DFT results

GaN [P63mc], H interstitial at a threading edge dislocation, Burgers vector 1/3⟨11-20⟩, line along [0001], glide plane (1-100), core structure: 8 ring, one defect per 10.4 Å of line by r2SCAN meta-GGA -> H nearest-neighbour distance at the dislocation core (q = +1) 1.03 Å, Löwdin charge on H at the dislocation core in charge state +1 0.30 e, distance of the lowest-energy site from the dislocation core centre, charge state +1 1.8 Å, ΔV/V (Voronoi) of its most favorable site in the clean core (q = +1) 9.9 %